| Crystal | Symmetry | System | Theory | Result | experimental value |
|---|---|---|---|---|---|
| AgSnCl3 | P1 | - | evGW0@r²SCAN | computed energy band gap 4.77 eV | - |
| MoAg | Pmma | - | EAM (force field) | volume per atom 17.4 Å³/atom | - |
| PdPtSe2O6 | P-1 | uniaxial [001] strain of -3% | LDA | hole conductivity effective mass (directional harmonic mean) 1.924 m₀ | - |
| CdCr2GeO6 | R3 | - | r2SCAN | lowest zone-center optical phonon frequency (negative if imaginary) 116.1 1/cm | - |
| Nb3ZnIn2 | P4/mmm | - | HSE06 | computed energy band gap 0.00 eV | - |
| GeTeSe | P-3m1 | - | HSE06 | computed energy band gap 0.00 eV | - |
| W2Ru5Al | Amm2 | cell parameters taken from W2Ru5Co | r2SCAN | ΘD (elastic) 392.6 K | - |
| TiSn2S3Se3 | R3 | +2% uniaxial strain along [11-20] | HSE06+D3 | volume per atom 24.3 Å³/atom | - |
| CsNaPo | P4/nmm | - | PBEsol | total (electronic + ionic) dielectric constant 9.2 | - |
| HfO2 | Pa-3 | cell parameters taken from PtO2 | evGW@r²SCAN | computed energy band gap 6.35 eV | unstrained HfO2 (amorphous): band gap 5.7 eV (electron energy loss spectroscopy) |
| HfZr2S3Se3 | R3 | - | sX-LDA | computed direct band gap 1.714 eV | - |
| ZrW2 | Fd-3m | - | PBEsol | Poisson's ratio νH in the Hill approximation 0.325; polycrystalline longitudinal elastic wave velocity vl 4.992 km s⁻¹; transverse acoustic velocity vT in polycrystalline form 2.540 km s⁻¹; ΘD (elastic) 322.4 K | - |
| ordered Si0.5Ge0.125Sn0.375 | P3m1 | biaxial ε∥ = -0.8%, (0001) plane | r²SCAN+D3(BJ) | E(ε) − E(0) 1.642 meV atom⁻¹; mean in-plane normal stress in the tension-positive convention -1.304 GPa | - |
| GeHfO3 | Pm-3m | at p = 12 GPa | HSE06 | lattice parameter a 3.997 Å; calculated density 7.779 g/cm³; average nearest-neighbor distance ⟨dNN⟩ 2.164 Å; distance from germanium to the closest atom in its first coordination shell 2.826 Å; longest Ge bond length in the first coordination shell 2.826 Å; ΔV/V0 -5.685 % | - |
| Sc2CrNi9 | P4/mmm | - | r2SCAN | computed energy band gap 0.00 eV | - |
| Zr2TiS2Se4 | P3m1 | - | LDA | electronic DOS in a window of about ±0.2 eV centered on the Fermi energy 0.176 states/eV per atom | - |